Calculated properties

formula, symmetry, theory, electron effective mass parallel to the layers [m0], electron density-of-states effective mass [m0], effective density of states for electrons at T = 300 K [cm⁻³], energy difference between the first and second conduction bands [eV], valence-band hole effective mass [m0], hole effective mass parallel to the layers [m0]
C6H16I4N2Pb, "P2_1/c, monoclinic", r2SCAN+rVV10, 0.31, 2.1, 7.6e+19, 0.00, 0.68, 0.46
Hf(HPO4)2·H2O, P21/c, r2SCAN+rVV10, 5.9, 11, 9.4e+20, 0.00, 9.6, 6.7
Ag2PtBr8, "C2/m, monoclinic", r2SCAN+rVV10, 1.1, 3.6, 1.7e+20, 0.34, 2.7, 2.8
PtS2, Pbca, r2SCAN+rVV10, 0.53, 1.8, 5.9e+19, 0.00, 0.74, 1.5
Ba(SCN)Cl·H2O, "Pnma, orthorhombic", r2SCAN+rVV10, 1.8, 3.9, 1.9e+20, 0.00, 10, 7.7
MgPSeS2, "C2/m, monoclinic", r2SCAN+rVV10, 0.45, 1.4, 4.2e+19, 0.12, 1.0, 0.71
SnO, "Pbcm, orthorhombic", r2SCAN+rVV10, 0.34, 1.0, 2.6e+19, 0.00, 1.6, 1.4
CdInBr2F, "P2_1/m, monoclinic", r2SCAN+rVV10, 0.33, 0.69, 1.4e+19, 0.65, 1.7, 1.4
SrInI2Br, "Cmcm, orthorhombic", r2SCAN+rVV10, 0.44, 0.63, 1.2e+19, 0.61, 1.4, 1.6
InAsSe3, Cmc21, r2SCAN+rVV10, 0.24, 0.44, 7.3e+18, 0.10, 0.59, 0.42
BiIrBr6, "C2, monoclinic", r2SCAN+rVV10, 2.3, 1.9, 6.6e+19, 0.28, 2.4, 2.8
VOF3, "Pm, monoclinic", r2SCAN+rVV10, 7.1, 15, 1.5e+21, 0.07, 4.4, 3.9